DD-PBE0 on HSE06 geometries run on β-gallium(III) oxide, In–Ca defect pair (In_Ga–Ca_Ga), q = 0, S = 1/2, 6-fold and 6-fold coordinated Ga sites with mean O–Ga distances of 2.00 and 2.00 Å, approximate C1 symmetry finished: net spin on all the Ca atoms = 0.00 electrons, net spin on all the Ga atoms = -0.01 electrons, net spin on all the In atoms = 0.00 electrons, net spin on all the O atoms = 1.01 electrons